DFT results

r2SCAN gives ZrTi2Al (space group Amm2) a largest local moment of 0.51 μB, a μ0M of 0.00 T and a magnitude of the spin polarisation P at the Fermi energy of 0.00 %.